Calculated properties

W2Mo2Se7Te (Pm) ((100)-plane biaxial strain: +1.5%, cell clamped out of plane) was studied in rev-vdW-DF2, where its hole effective mass (harmonic mean over directions) equals 0.936 m_e, its strain-induced change in total energy equals 5.903 meV per atom and its mean in-plane normal stress in the tension-positive convention equals 3.000 GPa.
Within DFT-r2SCAN, BaPbZrSnO6 (P4mm) (P = 5 GPa) (remark: doubtful) is found to have a hole effective mass (harmonic mean over directions) of 1.720 m_e.
MgZnO2 (P-3m1) was studied in r²SCAN+D3(BJ)-ATM, where its hole effective mass (harmonic mean over directions) equals 1.306 m_e.
Within DFT-PBE, Mg3O2S (P-3m1) (remark: doubtful) is found to have a hole effective mass (harmonic mean over directions) of 0.493 m_e.
Pb3TiZr2O9 (Cmmm) (at 6 GPa) was studied in r²SCAN+rVV10 (remark: doubtful), where its hole effective mass (harmonic mean over directions) equals 0.481 m_e.
BaSr2Sn3O9 (Cmmm) was studied in DFT-PBE (remark: doubtful), where its hole effective mass (harmonic mean over directions) equals 1.035 m_e.
Within PBE+D3(BJ), GaAlP2 (R3m) is found to have a hole effective mass (harmonic mean over directions) of 0.266 m_e.
Bi2SSeTe (R3m) was studied in r²SCAN+D4, where its hole effective mass (harmonic mean over directions) equals 0.542 m_e.